Computed values

We ran r²SCAN on Mg<sub>3</sub>PdPt<sub>2</sub> (space group Cmmm) and found that its volume per atom is 16 Å³ per atom.

When PbRb<sub>2</sub>Sb<sub>2</sub> (space group C2/m) is calculated with r²SCAN+rVV10, the volume per atom is 39 Å³ per atom.

We ran r²SCAN+U+rVV10 on Br<sub>12</sub>HgNi<sub>5</sub> (space group C2/m) and found that its volume per atom is 25 Å³ per atom.

When Cu<sub>3</sub>Sb<sub>4</sub>U<sub>3</sub> (space group I-43d) is calculated with r²SCAN, the volume per atom is 23 Å³ per atom.

When orthorhombic lithium cobalt protactinium oxide LiCoPaO4 (space group Imma) is calculated with r²SCAN+U, the volume per atom is 13 Å³ per atom.

When C<sub>12</sub>H<sub>10</sub>ClNO<sub>2</sub>Ru (space group P-1) is calculated with r²SCAN+rVV10, the volume per atom is 10 Å³ per atom.

When Ba<sub>2</sub>Bi<sub>4</sub>Li<sub>3</sub>Mg (space group P-4m2) is calculated with r²SCAN+rVV10, the volume per atom is 28 Å³ per atom.

We ran r²SCAN+rVV10 on HfI<sub>2</sub>S<sub>2</sub> (space group C2/m) and found that its volume per atom is 31 Å³ per atom.